First-principles data

GaN, copper substitutional on gallium (CuGa), charge +1, spin 3/2, about C3v symmetry, nucleus: Ga with 4 N at 1.94 to 1.96 Å, 6.37 Å from the atom with the most spin, mean of 6 alike; DD-PBE0 on HSE06 geometries (remark: the isotropic part lacks core polarization); Fermi contact term for ⁶⁹Ga: -2.58 MHz; b(⁶⁹Ga) (axial hf term, A∥ = a + 2b): 0.35 MHz